First-principles data

Pt4Al3In3 (space group Cm) by PET-OMat-S (machine-learned potential) => volume 18.4 Å³/atom
NiHf$_2$C (space group Cmcm) by PBEsol => lowest optical phonon at the zone centre (negative if imaginary) 63.84 cm⁻¹